tetragonal zinc indium antimonide (Zn2InSb2) (#139) (+1.2% (110) biaxial strain) was studied in HSE, where its average DOS within approximately ±0.2 eV of the Fermi level equals 0.279 states/eV per atom, its strain energy per atom equals 1.270 meV/atom and its average in-plane stress (tensile positive) equals 0.617 GPa.
orthorhombic intermetallic Co3Pb (#63) was studied in GGA-PBEsol, where its average DOS within approximately ±0.2 eV of the Fermi level equals 0.913 states/eV per atom, its spin polarization near the Fermi level equals -37.70 %, its Hill-averaged shear modulus G_H equals 31.48 GPa, its E_Hill equals 87.79 GPa, its largest local magnetic moment (spin contribution) equals 1.605 μ_B and its ν (Hill average) equals 0.394.
Within rSCAN, tetragonal intermetallic Zr2CrAg (#123) is found to have an average DOS within approximately ±0.2 eV of the Fermi level of 0.956 states/eV per atom and a mean Fermi velocity ⟨v_F⟩ of 3.153 10⁵ m/s.
trigonal platinum ditelluride (#164) was studied in r2SCAN+D3(BJ), where its average DOS within approximately ±0.2 eV of the Fermi level equals 0.388 states/eV per atom and its mean Fermi velocity ⟨v_F⟩ equals 5.631 10⁵ m/s.